Simulation summary

crystal  space group  functional  vibrational free energy (50 K) [meV/atom]  vibrational free energy (100 K) [meV/atom]  vibrational free energy (200 K) [meV/atom]  vibrational free energy (298 K) [meV/atom]  vibrational free energy (600 K) [meV/atom]  vibrational free energy (1000 K) [meV/atom]
Sr₂P₇Br  P2₁3, cubic  DFT-r2SCAN  41  36  17  -11  -138  -366
SmCoGe₂  Cmcm, orthorhombic  DFT-r2SCAN  29  25  5  -26  -164  -406